When wurtzite AlN with Sr on 8.33% of the cation sites and Ge on 8.33% of the cation sites (stress-free, one quasi-random Al40Sr4Ge4N48 cell) is calculated with LDA (remark: the same calculation in r2SCAN+rVV10 missed its lab check), the in-plane optical dielectric constant (perpendicular to c) is 4.89 and the high-frequency relative permittivity ε∞ along c is 5.06. When substitutional P solute on the Ru site at the (0001) deformation fault (I2) in hexagonal ruthenium metal (P6₃/mmc) is calculated with PBEsol on r2SCAN geometries (remark: not checked against measurements), the segregation energy at the site closest to the fault plane (negative = bound) is -0.389 eV. When As on O's site in monoclinic HfO2 (P21/c) (on the O site with 3 Hf neighbours at a mean 2.08 Å, net spin 0 μB at charge +3 and 1 μB at charge +2, in a metastable form at charge +3) is calculated with HISS (remark: it has rearranged away from the named sites; one charge is never the lowest (negative U); the host also self-traps holes; such values missed their lab check), the vertical optical emission energy, defect to valence band, charge +2 before capture is 1.54 eV and the optical ionization energy (vertical) for hole detrapping from charge +3 is 5.11 eV. We ran r2SCAN with semicore states on an O atom (bonded to 3 In at 2.07 to 2.15 Å) in non-crystalline In-Zn oxide of metal composition In:Zn = 1:1 (pristine, quenched model 3) (remark: such values missed their lab check; a learned potential made the glass) and found that its ¹⁷O C_Q is 2.67 MHz. When the transition state of the gas-phase ligand exchange SiH3N(CH3)2 + SiH3N(CH3)2 → SiH2(N(CH3)2)2 + SiH4 (reaction path with 2S+1 = 1) is calculated with ωB97X-D3(BJ), the Si···H separation in the nascent bond is 1.63 angstrom and the Si–H Mayer bond order (forming bond) is 0.57. We ran rev-vdW-DF2 on MoO(N(CH₃)₂) adsorbed on the Mo(321) surface and found that its d_min(Mo_ads-Mo_surf) is 2.49 angstrom, its nearest surface Mo distance from adsorbate N is 2.21 angstrom, its nearest surface Mo distance from adsorbate O is 2.02 angstrom, its d(Mo–N) in the adsorbate is 2.10 angstrom, its longest C–N bond in the adsorbed species is 1.48 angstrom and its d(Mo–O) in the adsorbate is 1.99 angstrom. When a Mo_Si center in 4H-carborundum (at the k site of Si, total magnetic moment 1 μ_B for q = +1 and 2 μ_B for q = 0) is calculated with r²SCAN (remark: such values missed their lab check), the reorganisation energy λ for q = +1, starting at the q = 0 equilibrium geometry is 0.31 eV, the Huang–Rhys factor in charge state +1, starting from the geometry of charge state 0 is 3.7, the effective phonon frequency ħΩ for charge state +1 in the +1/0 configuration coordinate diagram is 74 meV, the reorganisation energy λ for q = 0, starting at the q = +1 equilibrium geometry is 0.31 eV, the Huang–Rhys factor in charge state 0, starting from the geometry of charge state +1 is 3.7 and the effective phonon frequency ħΩ for charge state 0 in the +1/0 configuration coordinate diagram is 74 meV. We ran HSE06 on r2SCAN geometries on a Zn atom (bonded to 4 O; 3.48 Å from the defect) at interstitial H (charge +1; as a hydroxyl; nearest metals Zn at 2.7 Å, Zn at 2.7 Å, Zn at 2.7 Å, Zn at 3.5 Å and In at 3.8 Å) in low-density non-crystalline InGaZnO₄ (mass density 5.24 g/cm³) (remark: such values missed their lab check; a learned potential made the glass) and found that its ⁶⁷Zn quadrupole coupling constant (C_Q) is 28.4 MHz. We ran r2SCAN+rVV10 on wurtzite AlN co-doped with Zn (16.7% of cation sites) and Hf (16.7% of cation sites) ((0001) growth plane, 0% biaxial strain, disorder represented by a single quasi-random Al₃₂Zn₈Hf₈N₄₈ supercell) (remark: not checked against measurements) and found that its open-circuit longitudinal sound velocity along the c axis is 7.56 km/s. We ran PBEsol on r2SCAN+rVV10 geometries on a P4mm PbZr₀.₅Ti₀.₅O₃(001) ferroelectric capacitor with NbO₂-terminated SrNbO₃(001) top and bottom electrodes in short circuit (17 cation planes thick, ending in PbO, ordered alloy, cubic perovskite SrNbO3 strained to fit the film, abrupt single-domain model) (remark: the same calculation in r2SCAN+rVV10 missed its lab check; sensitive to spin; carriers spilled into the film in r2SCAN+rVV10, so barriers and fields reflect a pinned band edge, not the interface; includes any change in the interface's bonding) and found that its ΔΦB for electrons (P away from electrode − P toward electrode) is 0.44 eV. When the intrinsic I1 fault on the (0001) plane in hexagonal indium(III) phosphide (P6₃mc) is calculated with LDA on r2SCAN geometries (remark: not checked against measurements), the planar fault energy is -13.5 mJ/m². We ran PBE0-D3(BJ) on the gas-phase reaction Si(CH3)3(OH) → Si(CH3)2(O) + CH4 (remark: the same calculation in ωB97M-V missed its lab check on main-group barriers) and found that its activation enthalpy at 298 K (one step) is 251.8 kJ mol⁻¹ and its activation entropy at 298 K and 1 bar (one step) is -1 J/(mol K). We ran HSE on interstitial-type H defect near the boundary of non-crystalline Al₂O₃ on non-crystalline InGaZnO₄ (d = 0.5 Å from interface 1 into a-InGaZnO₄, bonding: 1 O (q = +1), 1 Ga + 1 Zn (q = -1)) (remark: one site in one model) and found that its net spin polarization N↑ − N↓ in charge state +1 is 0.00 μ_B, its minimum bond length at the H atom (H–O bond), charge state +1 is 0.988 angstrom and its atomic charge of H in the intrinsic atomic orbital basis, charge state +1 is 0.39 e. We ran PBEsol at r2SCAN's lattice on the N_Si–B_Si complex in elemental silicon (charge 0, C3v symmetry, local vibrational mode: the highest of 2, 2-fold degenerate) and found that its harmonic wavenumber for a supercell of 64 lattice sites with single-k-point sampling is 703 cm⁻¹. We ran ωB97M-V//ωB97X-D3(BJ) on gaseous GaBr3(NCMe) (name: (acetonitrile)tribromogallium) and found that its Br 4p character of the orbital vacated on vertical ionization is 100 % and its √⟨r²⟩ of the orbital emptied upon vertical ionization is 2.6 angstrom. We ran RPBE//r2SCAN+rVV10 on the etch step *ZnF2 + HF(g) → *ZnF2-F + H (on 1 O) (HF splitting its H-F bond) on fluorinated wurtzite ZnO(10-10), with 11.9 F per nm² (1.34 nm² cell) (remark: not checked against measurements; the surface is metastable, as it has a lower form) and found that its adsorption energy E_ads prior to reaction, with negative values for exothermic adsorption is 0.06 eV and its product energy with respect to the separated reactants is -0.41 eV.